LaAuGa2 (R-3m) was studied in HSE12s, where its lowest optical phonon at the zone centre (negative if imaginary) equals 70.54 cm⁻¹.
SrCaO2 (P4/mmm) (1 + 1 superlattice) was studied in PBEsol, where its volume equals 15.3 Å³ per atom.
Within HSE06, tetragonal ZrTiAg (I4mm) is found to have an elastic constant C13 of 92.94 GPa, an elastic constant C33 of 147.0 GPa, an elastic constant C44 of 73.27 GPa, a Poisson's ratio (Hill average) of 0.300, a longitudinal speed of sound in a polycrystal of 5.040 km/s and a transverse speed of sound in a polycrystal of 2.696 km/s.
Within rVV10, trigonal Sn<sub>2</sub>PtS<sub>6</sub> (P-3m1) (lattice parameters set to Sn<sub>2</sub>PtSe<sub>6</sub> values) is found to have a lowest optical phonon at the zone centre (negative if imaginary) of 14.97 cm⁻¹.